Task: estimate the r2SCAN+rVV10//rev-vdW-DF2 result for the formation of MoO(NH)(OH)* from MoO2(NH2)* on the Mo/N-terminated (001) surface of β-Mo2N (remark: the same calculation in rev-vdW-DF2 missed its lab check).
Answer: activation barrier from the adsorbed reactant 1.58 eV

Q: What does r2SCAN+rVV10//rev-vdW-DF2 give for CH3C(O)NC* dissociation into CH3CO* and CN* on Rh(111) (remark: the same calculation in rev-vdW-DF2 missed its lab check; the slab's lower magnetic state isn't used)?
A: The activation barrier from the adsorbed reactant is 1.02 eV.

Task: estimate the r2SCAN+rVV10//rev-vdW-DF2 result for the H-transfer step from adsorbed CHNC(CH3)NC to the Ru(10-15) surface, CHNC(CH3)NC* → CNC(CH3)NC* + H* (remark: the same calculation in rev-vdW-DF2 missed its lab check).
Answer: activation barrier from the adsorbed reactant 0.53 eV

Task: estimate the optB88-vdW//rev-vdW-DF2 result for the reaction Co(EtCp)2* → Co(cyclo[C(CHCH3)CHCHCHCH])(EtCp)* + H* on Al/Co-terminated CoAl(110) (remark: the same calculation in rev-vdW-DF2 missed its lab check).
Answer: activation barrier from the adsorbed reactant 0.67 eV and energy of the transition state relative to the gas-phase reactant -0.98 eV

Task: estimate the rev-vdW-DF2 result for the reaction CHOH* → HCO* + H* on Si-terminated NiSi2(111) (remark: this method missed its lab check).
Answer: activation barrier from the adsorbed reactant 0.43 eV

Q: What does RPBE//rev-vdW-DF2 give for the elementary step AlH(CH3)2* → AlH(CH3)* + CH3* over the Al termination of RuAl(100) in the presence of preadsorbed ruthenium (22.3 atoms/nm²) (1.07 nm² cell) (remark: a bond is so stretched that an adsorbate may be little more than its pieces; the program warned about an electronic state; an adsorbed state may be short-lived; it may split as it lands; the barrier may be far too high, as the path may not begin at the reactant's lowest pose; the layer is metastable; further bonds break past the saddle)?
A: The activation barrier from the adsorbed reactant is 0.39 eV.

Q: What does rev-vdW-DF2 give for the H-transfer step from adsorbed CH2CHO to the Ir(111) surface, CH2CHO* → CH2CO* + H* (remark: this method missed its lab check)?
A: The activation barrier from the adsorbed reactant is 0.16 eV.

Task: estimate the RPBE//rev-vdW-DF2 result for breakup of surface-bound B2 into 2 adsorbed B on Al3Ta(110) terminated by Al.
Answer: activation barrier from the adsorbed reactant 2.20 eV

Q: What does r2SCAN+rVV10//rev-vdW-DF2 give for the reaction Al(dmap)(CH3)* → Al(dmap)* + CH3* on Al-terminated θ-CuAl2(001) (dmap: 1-dimethylamino-2-propoxide) (remark: the same calculation in rev-vdW-DF2 missed its lab check)?
A: The activation barrier from the adsorbed reactant is 0.48 eV.

Q: What does rev-vdW-DF2 give for the dissociation step SiHN(CH3)2(a) → N(CH3)2(a) + SiH(a) on the Si-terminated (10-11) slab of hexagonal MoSi2 (remark: this method missed its lab check)?
A: The activation barrier from the adsorbed reactant is 0.53 eV.

Task: estimate the RPBE//rev-vdW-DF2 result for the surface reaction Al(C2H5)F_ads → AlF_ads + C2H5_ads at the Al/Rh-terminated (110) surface of RhAl.
Answer: activation barrier from the adsorbed reactant 0.83 eV

Q: What does RPBE//rev-vdW-DF2 give for the reaction MoCpN(CO)2* → MoN(CO)2* + (Cp)* on Mo(110) (remark: only an estimate, as no saddle converged)?
A: The activation barrier from the adsorbed reactant is 2.57 eV.